Calculations on a vacancy neighboring an oxygen interstitial defect in diamond cubic Si (charge +1, spin 1/2, about C2v symmetry, nucleus: Si with 4 Si at 2.33 to 2.38 Å, 2.33 Å from the atom with the most spin, mean of 2 alike) with HSE06 (remark: the isotropic part lacks core polarization) yield a smallest-magnitude principal value of the ²⁹Si hyperfine tensor of 6.33 MHz, a ²⁹Si hyperfine parameter A2 (principal values ordered by magnitude) of 7.29 MHz and a largest-magnitude principal component of A(²⁹Si) of 9.34 MHz.